We ran r2SCAN meta-GGA on LaZrPd2Ge2 (P-3m1) and found that its density of states within about 0.2 eV of the Fermi energy is 0.461 states/eV per atom.
When MgZrGa2 (P4/mmm) is calculated with HSE06 hybrid DFT (remark: doubtful: it includes the strain energy of another functional's geometry), the formation energy from the elements is -0.49 eV per atom.
We ran DFT-LDA on CaCdF2Cl2 (P2/m) (remark: doubtful: it includes the strain energy of another functional's geometry) and found that its formation energy from the elements is -2.60 eV per atom.
We ran HSE06+BSE on Ba3Hf2SnO9 (P-3m1) and found that its binding energy E_b of the lowest-energy direct exciton is 0.676 eV, its lowest bright exciton energy is 5.541 eV and its BSE refractive index at 589 nm is 2.170.